First-principles data

interstitial Ga near the a-Al$_{2}$O$_{3}$/a-InGaZn$_{4}$O$_{7}$ interface, d = 4.6 Å from interface 2 into a-Al$_{2}$O$_{3}$, bonding: 4 O (q = +3), 1 O (q = +1) / r²SCAN (remark: one site in one model; one charge is only metastable; includes a wider rearrangement of the stack; the defect moves or rebonds away from this site; not converged with the cell's size; its depth differs with its charge; the same calculation in HSE06 missed its lab check) / E$_{t}$ − E$_{v}$ (+3/+2), a-InGaZn$_{4}$O$_{7}$: 4.19 eV / E$_{t}$ − E$_{v}$ (+3/+1), a-InGaZn$_{4}$O$_{7}$: 2.89 eV
an O vacancy with added S near the interface of amorphous HfO2 on amorphous InGaZn4O7, 0.2 Å into the amorphous HfO2 from interface 1 / TASK (remark: one site in one model; a metastable level in HSE06; the defect moves or rebonds away from this site; includes a wider rearrangement of the stack; an unsure charge correction; its depth differs with its charge; the same calculation in HSE06 missed its lab check) / E$_{t}$ − E$_{v}$ (+5/+4), a-InGaZn$_{4}$O$_{7}$: 0.87 eV